DFT results

Compound  Space group  Case  Theory  Remark  Result  experiment
triclinic RbB₃S₅  P1  -  HSE06  -  calculated minimum direct band gap 3.575 eV  -
tetragonal Mg₂CuAlSe₄  I4̄2m  -  AM05  -  C33 76.90 GPa; C44 26.22 GPa; νH 0.338; vL (polycrystal) 4.583 km/s; transverse sound velocity vt of the polycrystalline aggregate 2.267 km/s; elastic Debye temperature θD 263.2 K  -
cubic ordered Mg₀.₂₅Cd₀.₇₅S  P4̄3m  -0.8% biaxial strain in the (001) plane  PBEsol  without LO-TO splitting  highest-frequency Γ mode without LO–TO splitting 335 1/cm  -
CuAu-ordered copper aluminum diselenide  -  -  HSE06+D3  -  a 3.886 Å; c lattice constant 5.712 Å; crystal density 4.784 g/cm^3; avg. NN distance rNN 2.458 Å; shortest Cu–neighbor distance in the first coordination shell 2.458 Å; maximum distance from Cu to its first-shell neighbors 2.748 Å  CuAlSe2 (chalcopyrite, I-42d): density 4.69 g/cm³ (298 K)
Y6Zn2Al3In  I4mm  -  SG4  -  E_form -0.43 eV atom⁻¹  -
hexagonal MgLu₂N  P6₃/mmc  on the lattice of MgSc2N  HSE06  -  calculated band gap Eg 0.00 eV  -
Zn6SeSTe4  I222  -1.6% biaxial strain in the (010) plane  RS-DDH  -  calculated band gap Eg 0.98 eV  -
tetragonal LaCuOTe (lanthanum copper oxytelluride)  P4/nmm  -  HSE06  -  E_form -2.08 eV atom⁻¹  -